cubic BiInRh in F$\bar{4}$3m, (110) surface plane, 20.5-Å-thick slab / PBEsol / work function φ 4.37 eV
trigonal Al$_6$NiRh$_3$ in P3m1, (11$\bar{2}$0) surface plane, 8.2-Å-thick slab / WC / work function φ 4.52 eV